First-principles data

(02-21)-oriented rhombohedral ordered Ta1.5Nb1.5Sn surface [R32, rhombohedral] by DFT-r2SCAN → work function 4.0 eV